Simulation summary

compound, case, functional, remark, result
α-cristobalite SiO2(101) surface with 4.9 OCH3 groups per nm², "etch step (*O)3Si(OCH3) + HF(g) + HF(g) → (*O)3SiF + CH3OH(g) + HF(g) (HF replacing OCH3, with a second HF as the proton's relay), cell area 1.63 nm²", HSE06-D3(BJ)//r2SCAN+rVV10 with a ωB97M-V cluster correction, r2SCAN+rVV10 missed its lab check on barriers, "activation energy from the adsorbed state 0.98 eV; E(TS) − E(separated reactants) 0.09 eV; reverse barrier from the adsorbed products 1.38 eV; largest forward energy span between any two states of the reaction profile, including desorption 1.04 eV"
Ge(100)-(2×1):H with one H per dimer atom, "etch step (*Ge)2GeCl2 → the surface without it + GeCl2(g) (GeCl2 leaving; once the site has reacted with 1 HCl), cell area 1.28 nm²", r2SCAN+rVV10, this method missed its lab check on barriers; the saddle may be that of another motion, "kinetic barrier 2.11 eV; reverse barrier from the adsorbed products 0.11 eV; largest forward energy span between any two states of the reaction profile, including desorption 2.62 eV"
"AlN(000-1)-(2×2)-Al_ad, clean surface", "reaction C3H8(g) → CH(CH3)2* + H* (dissociative adsorption; CH(CH3)2 goes to the Al adatom and H to the N rest atom) at an adatom and the nearest rest atom (bare Al and bare N), 1.00 nm² supercell", r2SCAN+rVV10, this method missed its lab check on barriers, activation energy from the adsorbed state 1.14 eV; apparent activation energy (TS relative to the separated reactants) 0.46 eV; backward reaction barrier 2.76 eV
glassy GeSe, "reaction Ge-Se + H2O → Ge-OH + H-Se of one molecule with one Ge-Se bond, average of 2 typical bonds", r2SCAN on r2SCAN+rVV10 geometries, "barely checked against measurements; a learned potential made the glass; probably about 0.2 eV too low, to judge by coupled cluster on molecules; many such bonds gave no path; at some sites it includes the molecule's move from another atom, where it may react more easily", transition-state energy above the molecule's lowest state beside the bond 1.34 eV
otherwise clean AlSb(110) surface, "reaction Cl* + H* → HCl(g) (recombinative desorption) at two bonded surface atoms (Al-Cl and Sb-H), 1.61 nm² supercell", rev-vdW-DF2//r2SCAN+rVV10, r2SCAN+rVV10 missed its lab check on barriers, "forward reaction barrier, Ea,fwd 1.34 eV; reverse barrier from the adsorbed products 0.14 eV; maximum uphill energy along the full pathway through desorption, from any state to any later one 1.51 eV"
"amorphous Si2N2O with NH2, OH and NH surface densities of 1.7, 3.4 and 3.4 nm⁻², respectively", "etch step (*N)(*O)2Si(NH2) + HCl(g) → (*N)(*O)2SiCl + NH3(g) (HCl replacing NH2), cleavage of the 1.71 Å bond of the Si initially coordinated by O at 1.63 and 1.64 Å and N at 1.71 and 1.72 Å, cell area 1.18 nm²", rev-vdW-DF2//r2SCAN+rVV10, "r2SCAN+rVV10 missed its lab check on barriers; a higher saddle may lie on the way; a proton is already shared or passed in the adsorbed state; its edge-sharing tetrahedra may be unusually reactive; one patch of a glass that a learned potential made; one site of one small amorphous model; the saddle covers only a later part of the step; the surface is metastable, as it has a lower form", activation energy from the adsorbed state 0.57 eV
(111) face of Cu2O with no preadsorbed species, "etch step *Cu + *OH + HBr(g) → *Cu-Br + H2O(g) (HBr turning OH into H2O; once the site has reacted with 1 HBr), cell area 1.24 nm²", RPBE//r2SCAN+rVV10, "not checked against measurements; a barrierless path may exist; a higher saddle may lie on the way; the saddle covers only a later part of the step; the surface is metastable, as it has a lower form", "activation energy from the adsorbed state 0.17 eV; E(TS) − E(separated reactants) -0.09 eV; largest forward energy span between any two states of the reaction profile, including desorption 0.17 eV"
β-phase Si3N4 (0001) surface functionalized with chlorine at 6.0 atoms/nm² and NH at 6.0 groups/nm², "etch step (*N)2(*NH)SiCl + H2O(g) → (*N)2SiCl(OH)···*NH2 (H2O adding across the Si-N back bond (to *NH)), cell area 1.50 nm²", HSE06-D3(BJ)//r2SCAN+rVV10 with a ωB97M-V cluster correction, r2SCAN+rVV10 missed its lab check on barriers, activation energy from the adsorbed state 1.85 eV; E(TS) − E(separated reactants) 1.69 eV
otherwise H-covered Si(001)-2×1, "reaction I* + H* → HI(g) (recombinative desorption) at neighbouring atoms of two dimers in one row (Si-I and Ge-H), 2.36 nm² cell", rev-vdW-DF2//r2SCAN+rVV10, r2SCAN+rVV10 missed its lab check on barriers; no saddle was found, barrier height ΔE‡ 2.90 eV
clean Ir(111), "reaction Ru(EtCp)2 → C14H17Ru* + H* (dissociative adsorption), 1.02 nm² supercell", rev-vdW-DF2//r2SCAN+rVV10, r2SCAN+rVV10 missed its lab check on barriers; a lower path may exist; other bonds change too, activation energy from the adsorbed state 0.87 eV
otherwise clean Si(001)-2×1 with one P atom occupying the closest equivalent top site that is not bonded to the site, "reaction SiH2Cl* → SiHCl* + H* (decomposition of an adsorbed fragment; the group's H moves to a surface Si atom that is three or more bonds from its site, and its Si atom bonds to a surface Si atom that is two bonds from its site) at the two atoms of one dimer (Si-SiH2Cl and Si-Cl), 2.36 nm² supercell", rev-vdW-DF2//r2SCAN+rVV10, r2SCAN+rVV10 missed its lab check on barriers; a bare dimer is flat rather than buckled in some state; a lower path may exist; its electronic state is in doubt; the reference surface relaxed to a lower form, "forward reaction barrier, Ea,fwd 1.27 eV"
hydrogen-terminated Si(111) surface, "reaction CH3(g) + H* → CH4(g) (abstraction by a radical) at a surface Si atom, 1.15 nm² supercell", r2SCAN+rVV10, this method missed its lab check on barriers, "activation energy from the adsorbed state 0.06 eV; apparent activation energy (TS relative to the separated reactants) -0.03 eV; reverse barrier from the adsorbed products 1.25 eV; maximum uphill energy along the full pathway through desorption, from any state to any later one 0.08 eV"
"hydroxylated monoclinic HfO2(-111) surface with terminal and bridging OH densities of 2.3 and 2.3 nm⁻², respectively", "reaction O-H* + Sb(OEt)3 → O-Sb(OEt)2* + EtOH (first ligand exchange), 1.31 nm² supercell", HSE06-D3(BJ)//r2SCAN+rVV10, r2SCAN+rVV10 missed its lab check on barriers; crowded by its periodic images; other bonds change too; the saddle may be that of another motion, activation energy from the adsorbed state 0.56 eV; apparent activation energy (TS relative to the separated reactants) -2.06 eV; reverse barrier from the adsorbed products 0.34 eV
clean InP(110), "reaction Zn(C2H5)2(g) → ZnC2H5* + C2H5* (dissociative adsorption; ZnC2H5 goes to the P atom and C2H5 to the In atom) at two bonded surface atoms (bare In and bare P), 1.47 nm² cell", HSE06-D3(BJ)//r2SCAN+rVV10, r2SCAN+rVV10 missed its lab check on barriers; a lower path may exist, activation energy from the adsorbed state 0.31 eV; ΔE‡ relative to separated reactants -0.85 eV; ΔE‡_rev 0.82 eV; effective activation barrier E_eff (maximum height of any state above any preceding state) 0.31 eV
hydroxylated m-ZrO2(001) with 7.5 bridging OH groups per nm², "reaction O-Hf(C5H5)(NMe2)2* + H2O → O-Hf(C5H5)(NMe2)(OH)* + HNMe2 (co-reactant's ligand exchange; following O-H* + HfCp(NMe2)3 → O-Hf(C5H5)(NMe2)2* + HNMe2; the grafted Hf is bonded to two O and one OH of the surface), 1.07 nm² supercell", r2SCAN+rVV10, this method missed its lab check on barriers; a higher saddle may lie on the way; the barrier may be largely the molecule's release from another site; the saddle may be that of another motion, activation energy from the adsorbed state 1.06 eV; apparent activation energy (TS relative to the separated reactants) 0.10 eV; reverse barrier from the adsorbed products 0.80 eV
glassy HfSiO4, "reaction Si-O + HBr → Si-Br + H-O of one molecule with one Si-O bond, one 1.6 Å bond screened for low saddle-point and product energies, nearest neighbours 4 O for the attacked Si and 2 Si for the leaving O, whose bond angle is 130°", r2SCAN+rVV10, "barely checked against measurements; a learned potential made the glass; other bonds change too; probably about 0.2 eV too low, to judge by coupled cluster on molecules; the search is unsure in glasses with a metal; the highest of 2 saddles; includes the molecule's move from another atom, where it may react more easily; the attacked bond doesn't fully break; a higher saddle may lie on the way", transition-state energy above the molecule's lowest state beside the bond 0.20 eV